Simulation summary

An O atom (bonded to 1 In, 1 Ga and 1 Zn; 3.65 Å from the defect) at interstitial H (charge +1; as a hydroxyl; nearest metals Ga at 2.4 Å, Ga at 2.6 Å, In at 2.7 Å, In at 2.8 Å and In at 2.8 Å) in glassy InGaZnO₄ was studied in LAK on r2SCAN geometries (remark: such values missed their lab check; a learned potential made the glass), where its quadrupole coupling C_Q of ¹⁷O equals 5.13 MHz.